## In3Te (Imma)
r²SCAN+rVV10 results
mean Bader charge (In): 0.24 e
mean Bader charge (Te): -0.72 e

## MgInF5 (C2/c)
r2SCAN meta-GGA results
elastic constant (C46): -6.5 GPa

## ZnZr4Sc (P4/mmm)
r2SCAN meta-GGA results
interband ε2 (0.5 eV): 81
interband ε2 (0.75 eV): 45
interband ε2 (1 eV): 34
interband ε2 (1.25 eV): 27
interband ε2 (1.5 eV): 26
interband ε2 (2 eV): 22

## ScPt2Cu (P4/mmm)
r2SCAN meta-GGA results
quadrupole coupling size (Cu): 14.1 MHz
highest NQR line (Cu): 7.04 MHz

## K3NpO6 (P21/c)
r²SCAN shifted to the HSE06 gap results
calculated onset above band gap: 0.12 eV
onset of direct absorption at 10 per μm: 2.62 eV
direct absorption at 589 nm: 0.00 per μm
efficiency of an ideal solar cell 0.5 μm thick by direct absorption: 6.6 %

## Na2Nb4O19Se4 (P-1)
r2SCAN meta-GGA results
bulk over shear modulus: 1.66
longitudinal sound speed: 5.16 km/s
transverse sound speed: 2.98 km/s
mean sound speed: 3.31 km/s
Debye temperature: 405 K
minimum lattice thermal conductivity: 1.0 W/(m K)

## SnCuZr (P63/mmc)
r2SCAN meta-GGA results
colour CIELAB (L*): 74
colour CIELAB (a*): 0.00
colour CIELAB (b*): 3
colour CIELAB (C*): 3

## C10H13Cl3N4Ni (Cc)
r²SCAN+rVV10 results
hole mass (along b): 2.0 m_e
hole mass (along a): 3.9 m_e

## C23H27N3O3S (P1)
HSE06 hybrid DFT results
calculated band gap: 2.06 eV

## IrTi2Ba4O10 (Cmce)
r2SCAN meta-GGA results
mean Bader charge (Ba): 1.60 e
mean Bader charge (Ti): 2.25 e
mean Bader charge (Ir): 1.61 e
mean Bader charge (O): -1.25 e

## CuCrF5 (C2/m)
r²SCAN+U results
energy above hull: 39 meV/atom
density: 3.89 g/cm³

## Pd2MnO6 (Pnnm)
r2SCAN meta-GGA results
field gradient Vzz (Mn): 2.59 ×10²¹ V/m²
field gradient's asymmetry (Mn): 0.31
quadrupole coupling size (Mn): 20.7 MHz
highest NQR line (Mn): 6.08 MHz